DFT results

Crystal; Symmetry; Method; Result
C28H34CuN4O6; No. 2; r²SCAN+rVV10; "mean Bader basin volume (N) 12.2 Å³; mean Bader basin volume (H) 6.2 Å³; mean Bader basin volume (Cu) 11.4 Å³; mean Bader basin volume (C) 9.6 Å³; mean Bader basin volume (O) 15.7 Å³"
TlY(SeO4)2; P-3m1; DFT-r2SCAN; "mean Bader basin volume (Tl) 30.4 Å³; mean Bader basin volume (Y) 12.6 Å³; mean Bader basin volume (Se) 8.4 Å³; mean Bader basin volume (O) 18.2 Å³"
La5PtSb2; No. 55; r²SCAN+rVV10; "mean Bader basin volume (La) 26.5 Å³; mean Bader basin volume (Pt) 37.1 Å³; mean Bader basin volume (Sb) 41.5 Å³"
SrAu3Ge; No. 107; DFT-r2SCAN; "mean Bader basin volume (Sr) 19.0 Å³; mean Bader basin volume (Au) 25.1 Å³; mean Bader basin volume (Ge) 16.9 Å³"
AuTeCl8; P-1; r²SCAN+rVV10; "mean Bader basin volume (Au) 20.3 Å³; mean Bader basin volume (Te) 18.7 Å³; mean Bader basin volume (Cl) 29.8 Å³"
Sr2Au5Sn2; No. 12; DFT-r2SCAN; "mean Bader basin volume (Sr) 19.5 Å³; mean Bader basin volume (Au) 28.9 Å³; mean Bader basin volume (Sn) 22.6 Å³"
AgMnIrCl6; No. 163; r²SCAN+U; "mean Bader basin volume (Ag) 19.9 Å³; mean Bader basin volume (Mn) 11.4 Å³; mean Bader basin volume (Ir) 14.9 Å³; mean Bader basin volume (Cl) 26.2 Å³"
HfTi2MnCo8; R3m; DFT-r2SCAN; "mean Bader basin volume (Hf) 13.1 Å³; mean Bader basin volume (Ti) 10.3 Å³; mean Bader basin volume (Mn) 12.5 Å³; mean Bader basin volume (Co) 13.2 Å³"
Y2HfIr4Ge3; P-4m2; DFT-r2SCAN; "mean Bader basin volume (Y) 15.1 Å³; mean Bader basin volume (Hf) 13.8 Å³; mean Bader basin volume (Ir) 23.4 Å³; mean Bader basin volume (Ge) 15.5 Å³"
Y2GeTe; No. 166; r²SCAN+rVV10; "mean Bader basin volume (Y) 16.6 Å³; mean Bader basin volume (Ge) 35.8 Å³; mean Bader basin volume (Te) 40.8 Å³"
Ag4In3; No. 139; DFT-r2SCAN; "mean Bader basin volume (Ag) 19.5 Å³; mean Bader basin volume (In) 20.7 Å³"
Rh4Si3P; No. 6; DFT-r2SCAN; "mean Bader basin volume (Rh) 16.2 Å³; mean Bader basin volume (Si) 10.8 Å³; mean Bader basin volume (P) 13.5 Å³"
La4BiTeSe2; No. 10; r²SCAN+rVV10; "mean Bader basin volume (La) 24.3 Å³; mean Bader basin volume (Bi) 44.6 Å³; mean Bader basin volume (Te) 42.2 Å³; mean Bader basin volume (Se) 33.8 Å³"
Hf2AuC; R-3m; DFT-r2SCAN; "mean Bader basin volume (Hf) 13.0 Å³; mean Bader basin volume (Au) 25.7 Å³; mean Bader basin volume (C) 14.1 Å³"
VMoCr14; Cmmm; DFT-r2SCAN; "mean Bader basin volume (V) 11.4 Å³; mean Bader basin volume (Mo) 17.3 Å³; mean Bader basin volume (Cr) 13.0 Å³"
ScPd6Ge; Amm2; DFT-r2SCAN; "mean Bader basin volume (Sc) 9.7 Å³; mean Bader basin volume (Pd) 16.4 Å³; mean Bader basin volume (Ge) 14.1 Å³"
SrLa2P2N6; No. 2; DFT-r2SCAN; "mean Bader basin volume (Sr) 16.5 Å³; mean Bader basin volume (La) 19.8 Å³; mean Bader basin volume (P) 5.6 Å³; mean Bader basin volume (N) 17.1 Å³"
Ca2CuTcO6; No. 14; r²SCAN+U; "mean Bader basin volume (Ca) 11.2 Å³; mean Bader basin volume (Cu) 9.1 Å³; mean Bader basin volume (Tc) 8.8 Å³; mean Bader basin volume (O) 12.4 Å³"
CaCoIrP2; No. 119; DFT-r2SCAN; "mean Bader basin volume (Ca) 12.1 Å³; mean Bader basin volume (Co) 11.8 Å³; mean Bader basin volume (Ir) 19.1 Å³; mean Bader basin volume (P) 16.4 Å³"
Rb2BaSrBr6; No. 14; r²SCAN+rVV10; "mean Bader basin volume (Rb) 30.0 Å³; mean Bader basin volume (Ba) 28.1 Å³; mean Bader basin volume (Sr) 19.3 Å³; mean Bader basin volume (Br) 46.9 Å³"
Mn3W(PO4)6; R3; r²SCAN+U; "mean Bader basin volume (Mn) 6.5 Å³; mean Bader basin volume (W) 8.4 Å³; mean Bader basin volume (P) 2.8 Å³; mean Bader basin volume (O) 15.0 Å³"
Ca2Pd4Ga3; No. 64; DFT-r2SCAN; "mean Bader basin volume (Ca) 13.2 Å³; mean Bader basin volume (Pd) 21.8 Å³; mean Bader basin volume (Ga) 15.8 Å³"
Cu7Cd4As; Pnnm; DFT-r2SCAN; "mean Bader basin volume (Cu) 12.9 Å³; mean Bader basin volume (Cd) 17.2 Å³; mean Bader basin volume (As) 18.4 Å³"
HfZrPd2Cu2Al2; No. 115; DFT-r2SCAN; "mean Bader basin volume (Hf) 13.2 Å³; mean Bader basin volume (Zr) 13.4 Å³; mean Bader basin volume (Pd) 22.4 Å³; mean Bader basin volume (Cu) 16.2 Å³; mean Bader basin volume (Al) 10.7 Å³"